Formula	Space group	Method	net magnetic moment μ [μB per atom]
KAgV$_2$O$_6$	C2/c, no. 15	r2SCAN	0.00